| Crystal | Symmetry | System | Method | Remark | Result |
|---|---|---|---|---|---|
| tetragonal In2AgNaTe4 | I-4 | neutral silver antisite on the indium site (Ag_In) (site 2 of 2), 32-atom cell | DSH | doubtful | net spin moment of the cell 2 μB; largest spin moment on one atom 0.243 μB |
| tetragonal Au4RhY5(110) | P4/mmm | 7.5 Å film | HISS | - | density of states within about 0.2 eV of the Fermi level 0.592 states/eV per atom |